Calculated properties

[r²SCAN] Au4PdTi [C2/m]: quadrupole coupling size (Pd) = 195 MHz, highest NQR line (Pd) = 58.1 MHz
[r²SCAN] Cu2BaS2 [Fddd]: quadrupole coupling size (Cu) = 13.5 MHz, highest NQR line (Cu) = 6.77 MHz, field gradient Vzz (S) = -5.24 ×10²¹ V/m², field gradient's asymmetry (S) = 0.14, quadrupole coupling size (S) = 8.79 MHz, highest NQR line (S) = 4.41 MHz